Simulation summary

We ran DD-PBE0 on HSE06 geometries on a substitutional Cl impurity at the O site next to a substitutional Ga impurity at the Zr site (Cl$_\text{O}$–Ga$_\text{Zr}$) in monoclinic ZrO$_{2}$ (charge -1, spin 1/2, on the O site with 3 Zr at a mean 2.09 Å, about C1 symmetry, nucleus: Zr with 7 O at 2.07 to 2.27 Å, 3.18 Å from the atom with the most spin) (remark: not checked against measurements; this charge is never the stable one) and found that its ⁹¹Zr quadrupole coupling constant C$_{Q}$ is -11.8 MHz.
We ran DD-PBE0 on HSE06 geometries on a substitutional La impurity at the Hf site next to a substitutional Y impurity at the Hf site (La$_\text{Hf}$–Y$_\text{Hf}$) in hafnium zirconium oxide (HfZrO$_{4}$) (Pc) (polar orthorhombic phase, Hf and Zr in alternate (001) planes, charge -1, spin 1/2, about C1 symmetry, nucleus: Zr with 7 O at 2.04 to 2.30 Å, 4.04 Å from the atom with the most spin) (remark: this charge is never the stable one) and found that its ⁹¹Zr quadrupole coupling constant C$_{Q}$ is 23.4 MHz and its Voronoi atomic spin population ρ is 0.008 electrons.